formula; space group; system; functional; result; expt.
sodium iron fluoride NaFeF3; Cmcm; -; DFT-PBEsol; magnetic moment 0.8 μB per atom; -
manganese zinc molybdenum oxide MnZnMo2O8; P-1; periodic 2/2 multilayer; hybrid DFT (HSE06); magnetic moment 0.4 μB per atom; -
HfVSe2S2; P-3m1; 2 + 2 superlattice; rVV10; magnetic moment 0.2 μB per atom; -
intermetallic Zr8Rh2CuAg; Pmma; periodic 2/2 multilayer; DFT (LDA); density of states within about 0.4 eV of the Fermi level 0.690 states/eV per atom; -
AsGa6N3P2; Pm; -; DFT (r2SCAN); formation energy -0.4 eV per atom; -
intermetallic Ti2RuIr; Fm-3m; -; SevenNet-l3i5 (machine-learned potential); volume 15 Å³ per atom; -
MoSi2-type Au2Al; I4/mmm; -; optPBE-vdW; formation energy -0.3 eV per atom; Au2Al (phase not stated): formation enthalpy -25 kcal/mol, or -0.361 eV/atom (298 K)
ordered In0.75Ga0.25Te0.25Se0.25S0.5; Pm; periodic 3/3 multilayer; DFT-PBEsol; hole mass (harmonic mean over directions) 0.802 m_e; -
tantalum niobium gallium carbide TaNbGaC; Pm; periodic 1/1 multilayer; LAK; density of states within about 0.4 eV of the Fermi level 0.310 states/eV per atom; -
NbSSe; R3m; periodic 1/1 multilayer; LDA (VWN); density of states within about 0.4 eV of the Fermi level 0.554 states/eV per atom; -
ordered ZrCuSn0.5Si0.5P; P-4m2; -; hybrid DFT (HSE06); calculated band gap 0.0 eV; -
intermetallic Mg4NiPdAl2; P-3m1; periodic 2/2 multilayer; DFT-PBEsol; formation energy -0.4 eV per atom; -
gadolinium copper silicide GdCuSi; P63/mmc; -; DFT-PBEsol; calculated band gap 0.0 eV; -
zeta-C3Ta4; -; -; DFT (r2SCAN); "lattice constant a 3.134 Å; lattice constant c 30.30 Å; density 14.68 g/cm³; mean distance to the nearest neighbour 2.196 Å; mean distance from Ta to its 3 nearest neighbours 2.196 Å"; a = 3.116, c = 30 Å (laitakarite type)
Fe3AlSiGe; P4/mmm; 1 + 1 superlattice; DFT-PBEsol; formation energy -0.4 eV per atom; -
iron potassium selenide Fe2KSe2; I4/mmm; -; SOGGA; magnetic moment 1.2 μB per atom; -